Simulation summary

| crystal | symmetry | system | functional | E_surf [J/m2] |
|---|---|---|---|---|
| ordered Zr0.5Ti0.5Si | P21/m | (010) facet, 3.7 Å film | DFT (PBE) | 1.84 |